Computed values

PBE0-D3(BJ)//ωB97X-D3(BJ) run on gaseous W(OMe)3, name: trimethoxotungsten finished: electronic energy difference E(quartet) − E(doublet) = 0.02 eV
HSE06 on r2SCAN geometries run on non-crystalline In–Ga–Zn oxide with [In]:[Ga]:[Zn] = 1:3:6, Ga atom (with a share of the trapped electrons; neighbours O at 1.91, 1.92 and 1.96 Å; nearest metal Zn at 2.49 Å; 1.54 Å from the defect) at an O vacancy holding one H (charge -1; as H on metal; the missing O was bonded to 1 Ga and 2 Zn; nearest metals Ga at 1.5 Å, Zn at 1.7 Å, Zn at 1.8 Å, Zn at 2.7 Å and Ga at 3.3 Å) (remark: such values missed their lab check; a learned potential made the glass; metals trap two of the electrons, and in HSE06 such forms are almost never as stable as charge +1) finished: nuclear quadrupole coupling constant C_Q of ⁷¹Ga = -23.9 MHz, EFG asymmetry parameter η = 0.36
r²SCAN run on amorphous In-Zn-O with In:Zn = 1:2, O atom (bonded to 2 In and 2 Zn; 2.85 Å from the defect) (the higher in shift of 2 such) at an O vacancy holding two H (charge 0; as two H on metals; the missing O was bonded to 4 In; nearest metals In at 2.3 Å, In at 2.6 Å, In at 2.6 Å, In at 2.8 Å and Zn at 3.0 Å) (remark: not checked against measurements; a learned potential made the glass; with the core hole its sign may differ) finished: initial-state O 1s core-level shift (CLS) from the mean O binding energy in the defect-free film = 0.28 eV, initial-state O 1s core-level binding energy shift relative to the same atom in the defect-free structure = -0.08 eV
DD-PBE0 on HSE06 geometries run on HfZrO4 [Pc], Mg on Hf's site, polar orthorhombic phase, Hf and Zr in alternate (001) planes, charge -1, spin 1/2, about C1 symmetry, nucleus: Hf with 7 O at 2.03 to 2.26 Å, 2.26 Å from the atom with the most spin finished: spin density integrated over the atom's Voronoi cell = -0.011 electrons
transition-state theory on rev-vdW-DF2 with r2SCAN+rVV10's prefactor run on a single C adatom on bare TiN(100) (remark: the same calculation in r2SCAN+rVV10 missed its lab check on barriers) finished: Γ_hop per path in the easiest direction at 25 °C = 2.5e-11 s⁻¹, Γ_hop per path in the easiest direction at 100 °C = 1.2e-06 s⁻¹, Γ_hop per path in the easiest direction at 250 °C = 0.24 s⁻¹, Γ_hop per path in the easiest direction at 400 °C = 220 s⁻¹
r2SCAN+rVV10 run on (Zn, Hf)-codoped w-AlN with Zn on 12.5% and Hf on 12.5% of cation sites, unstressed, disorder represented by a single Al36Zn6Hf6N48 quasirandom cell finished: ε_⊥^S (static, E ⊥ c) = 9.02, static k value along c at fixed strain = 12.98
r2SCAN+rVV10 run on slab model of the orthorhombic Pca21 HfO2 (100) surface (free-standing, 6 cation layers), polar along c, peroxide formed by adding 1 O to each face of the 25 Å² cell (remark: not checked against measurements; the k-mesh can miss a band edge) finished: electron affinity measured from the bulk E_C to the mean of the two surface vacuum levels = 2.83 eV
r²SCAN run on 3C-SiC [F-43m], Al on C's site, charge +1, 2 unpaired electrons (remark: rough, as its electronic state depends on the k-points) finished: Al self-force constant along the softest principal axis = 14.6 eV/Å², intermediate principal value of the onsite force-constant tensor Φ_ii of the aluminum atom = 14.6 eV/Å², on-site force constant of Al along the stiffest direction = 23.6 eV/Å²